Calculated properties

GdNi₅ (P6/mmm, #191) was studied in r2SCAN, where its site moments (Gd) equals 7.09 μB.

Cu4Au5Al (P4/mmm) was studied in r2SCAN, where its volume equals 14.8 Å³/atom.